{"formula": "hexagonal AuGaNb", "sg": "P-6m2, #187", "case": "same cell size and shape as ZrAuGa", "xc": "DFT (PBEsol)", "bulk modulus [GPa]": 108}
{"formula": "trigonal C6Nb2Si3W", "sg": "P3m1, #156", "case": "[11-20], [0001] shear strain component = +4.5%", "xc": "DFT (r2SCAN)", "computed band gap [eV]": 0.00}
{"formula": "tetragonal Co2CrNPd", "sg": "P4/mmm, #123", "case": "+0.8% strain applied along the [001] axis", "xc": "PET-OMat-S (machine-learned potential)", "volume [Å³ per atom]": 11.1}
{"formula": "tetragonal InS3Y4", "sg": "I4/mmm, #139", "xc": "HSEsol", "elastic constant C33 [GPa]": 213.7, "elastic constant C44 [GPa]": 34.86, "Poisson's ratio (Hill average)": 0.243, "longitudinal speed of sound in a polycrystal [km/s]": 5.449, "transverse speed of sound in a polycrystal [km/s]": 3.173, "elastic Debye temperature [K]": 370.5}
{"formula": "tetragonal AgCuPS4", "sg": "I-4, #82", "case": "biaxially strained by +1.5% in the (001) plane", "xc": "DFT (r2SCAN)", "computed band gap [eV]": 0.00}
{"formula": "monoclinic C2N2S2Zn", "sg": "C2/m, #12", "case": "at p = 0.5 GPa", "xc": "r2SCAN+D3(BJ)", "volume [Å³ per atom]": 16.1}
{"formula": "rhombohedral BaMnO8S2", "sg": "R-3, #148", "xc": "MACE-MPA-0 (machine-learned potential)", "elastic constant C44 [GPa]": 32.61, "Poisson's ratio (Hill average)": 0.258, "longitudinal speed of sound in a polycrystal [km/s]": 4.756, "transverse speed of sound in a polycrystal [km/s]": 2.717, "elastic Debye temperature [K]": 374.5}
{"formula": "hexagonal IrNi5", "sg": "P-62m, #189", "case": "at p = 16 GPa", "xc": "DFT (PBEsol)", "change in volume [%]": -5.514}
{"formula": "tetragonal InPu2Rh2", "sg": "P4/mbm, #127", "case": "+2.4% strain applied along the [100] axis", "xc": "PBEsol+SOC", "computed band gap [eV]": 0.00}
{"formula": "CaMgIn2Al", "sg": "I-4m2", "xc": "optPBE-vdW", "formation energy [eV per atom]": -0.24}
{"formula": "monoclinic CsHS", "sg": "P21/m, #11", "xc": "SCAN", "remark": "doubtful", "hole mass (harmonic mean over directions) [m_e]": 1.332}
{"formula": "orthorhombic SeTi3", "sg": "Cmcm, #63", "xc": "optB88-vdW", "remark": "doubtful: it includes the strain energy of another functional's geometry", "formation energy [eV per atom]": -0.63}